Computed values

Within r2SCAN meta-GGA, hexagonal intermetallic CeNiGa (space group P-62m, hexagonal) is found to have an atomic volume of 17.9 Å³/atom.
Zr4Pt4In3Te (space group P-43m) was studied in r2SCAN meta-GGA, where its incompressibility equals 136 GPa.
ZrPtSi (space group Pnma) was studied in r2SCAN meta-GGA, where its incompressibility equals 196 GPa.
Within r2SCAN meta-GGA, BaAl2O4 (space group P63/mcm) is found to have an εs of 11.6.
Within r2SCAN+rVV10, monoclinic ZnInAlSnN4 (space group Pc, monoclinic) is found to have a ρ of 6.10 g/cc, an energy relative to the most stable decomposition products of 5 meV/atom and an atomisation energy per atom of 4.37 eV per atom.
The (010) surface plane of orthorhombic intermetallic MoGaAl (space group Fdd2, orthorhombic) was studied in r2SCAN meta-GGA, where its E_vac − EF equals 4.18 eV.
Within r2SCAN meta-GGA, LaScN2 (space group R-3m) is found to have a ρ of 5.95 g/cc and an atomisation energy per atom of 6.04 eV per atom.
Within r2SCAN meta-GGA, Sc2NbGaC2 (space group P63/mmc) is found to have an incompressibility of 138 GPa.
Within r2SCAN+rVV10, hexagonal NaMo3Si6N12 (space group P-62m, hexagonal) is found to have an incompressibility of 112 GPa.
tetragonal silver mercury indium sulfide AgHg2InS4 (space group I-42m, tetragonal) was studied in r2SCAN meta-GGA, where its calculated VBM–CBM gap equals 0.25 eV.
trigonal titanium cadmium boride Ti3Cd2B4 (space group P-3m1, trigonal) was studied in DFT (PBEsol), where its calculated VBM–CBM gap equals 0.00 eV.
Within r2SCAN meta-GGA, a neutral Ga vacancy in CoGa2S4 (space group I-4) is found to have a net moment change per monovacancy (ΔM_vac) of 1 Bohr magnetons.